AuRb (Pm-3m), share: 50 | HSE06 with 50% exact exchange | band gap calculated using HSE06 with 50% Hartree–Fock exchange: 0.40 eV